Computed values

According to rev-vdW-DF2, SiICH<sub>3</sub> on Si-terminated tetragonal MoSi<sub>2</sub>(112) has a shortest Si(adsorbate)–Si(surface) bond length of 2.28 Å, a minimum adsorbate–surface Si–Mo distance of 2.57 Å, a C–H bond length in the adsorbate of 1.10 Å, a C–Si bond length in the adsorbate of 1.88 Å and a Si–I bond length in the adsorbate of 2.53 Å.
According to rev-vdW-DF2, SiCl<sub>2</sub>I adsorbed on the silicon-terminated (021) face of the C49 polymorph of TiSi<sub>2</sub> (a axis shortest, b axis longest) (remark: the surface itself rearranges; a bond is so stretched that an adsorbate may be little more than its pieces; some starts fell apart, so it may be short-lived) has a shortest Si(adsorbate)–Si(surface) bond length of 2.30 Å, a minimum adsorbate–surface Si–Ti distance of 2.59 Å, a minimum adsorbate–surface Cl–Ti distance of 2.65 Å, a minimum adsorbate–surface I–Si distance of 2.51 Å, a minimum adsorbate–surface I–Ti distance of 3.19 Å and a r<sub>max</sub>(Cl–Si), adsorbate-internal bonds of 2.25 Å.
At the rev-vdW-DF2 level, SiH<sub>3</sub>SiH<sub>2</sub>SiH<sub>2</sub> on Si-terminated NbSi<sub>2</sub>(10-12) (remark: some starts fell apart, so it may be short-lived) shows a shortest Si(adsorbate)–Si(surface) bond length of 2.33 Å, a minimum adsorbate–surface Si–Nb distance of 2.73 Å, a minimum adsorbate–surface H–Nb distance of 1.92 Å, a r<sub>max</sub>(Si–H), adsorbate-internal bonds of 1.72 Å and a max. Si-Si bond length (adsorbate) of 2.37 Å.